DFT results

Measurements on GaAs (F-43m) find a Poisson's ratio of 0.24, a longitudinal speed of sound of 5.2 km/s (293 K), a transverse speed of sound of 3.35 km/s (single crystal, 300 K, piezoelectrically active shear mode) and a Debye temperature of 360 K (300 K). PET-MAD-S 1.6 (machine-learned potential) predicts that wurtzite GaAs [P63mc] has a C44 of 33.25 GPa, a Voigt-Reuss-Hill Poisson ratio ν_VRH of 0.238, a longitudinal sound velocity vl (polycrystalline) of 4.720 km s⁻¹, a polycrystalline shear wave velocity of 2.766 km s⁻¹ and a Debye temperature from elastic wave velocities of 321.8 K.